An O atom (bonded to 3 Ga; 3.08 Å from the defect) (the higher in coupling of 2 such) at an O vacancy holding one H (charge +1; as H on metal; the missing O was bonded to 3 Ga; nearest metals Ga at 1.6 Å, Ga at 2.8 Å, Ga at 3.0 Å, Ga at 3.1 Å and Ga at 3.3 Å) in amorphous Ga2O3 (a-Ga2O3) was studied in LAK on r2SCAN geometries (remark: such values missed their lab check; a learned potential made the glass), where its quadrupole coupling C_Q of ¹⁷O equals 6.13 MHz.
Within r2SCAN on r2SCAN+rVV10 geometries, a surface N atom (bonded to 2 Si, and to C of the adsorbate; level with the adsorbate-free surface's top heavy atom; one of 2 alike) beside intact adsorbed CO on clean β-Si3N4(10-10) slab (surface concentration Γ = 0.76 nm⁻²) (remark: a bond of the surface opens) is found to have a Bader charge of N (ground state) of -1.87 e and a Bader charge of N (with the core hole, counting its charge) of -1.50 e.
OH on the GaN(0001) surface with three Cl atoms per four top-layer Ga (non-dissociative adsorption, θ = 0.95 nm⁻²) was studied in ωB97M-V//r2SCAN+rVV10 (remark: not checked against measurements; the slab has an unscreened polarization field; at best metastable, as a reacted form is lower in r2SCAN+rVV10), where its adsorption energy (negative if bound) equals -1.20 eV.
Within r2SCAN+rVV10//rev-vdW-DF2, SiH2I2* dissociation to SiH2I* and I* on the Ni/Si-terminated NiSi(111) surface at a preadsorbed CO coverage of 8.6 nm⁻² (A = 1.16 nm²) (remark: the same calculation in rev-vdW-DF2 missed its lab check on clean surfaces' barriers; the surface itself rearranges; it may split as it lands; the layer rearranges into a higher form than its reference, and a lower one may exist) is found to have an activation barrier from the adsorbed reactant of 2.48 eV.